Calculated properties

Compound & Case & Theory & Result \\
\hline
the transition state of the gas-phase protolysis TaF5 + H2O2 → Ta(OOH)F4 + HF & singlet path & ωB97X-D3(BJ) & incipient H–F bond distance 1.07 Å; Mayer bond order of the developing hydrogen–fluorine bond 0.62 \\
protolysis transition state (IrF6 + (CH3)3CNH2 → Ir((CH3)3CNH)F5 + HF, gas phase) & doublet PES & ωB97X-D3(BJ) & incipient H–F bond distance 1.07 Å; Mayer bond order of the developing hydrogen–fluorine bond 0.61 \\
complex of In(SiH3)F2 with HF resulting from gas-phase silyl group transfer between InF3 and SiH4 & multiplicity: singlet & ωB97X-D3(BJ) & d(H–F) for the bond formed by the reaction 1.00 Å; Mayer bond order of the H–F bond formed in the reaction 0.74 \\
transition state for the gas-phase protolysis reaction IrF6 + N2H4 → Ir(NH2NH)F5 + HF & quartet path & ωB97X-D3(BJ) & incipient H–F bond distance 0.97 Å; Mayer bond order of the developing hydrogen–fluorine bond 0.83 \\